First-principles data

Calculations on the Cs6TlGaSb4 (140) surface in P-1, no. 2 with DFT (r2SCAN) yield a γ_surf of 0.21 J m-2. With DFT (r2SCAN), we obtain for the Hf2Mo3Si (21-30) surface in P6_3/mmc, no. 194 a γ_surf of 2.58 J m-2.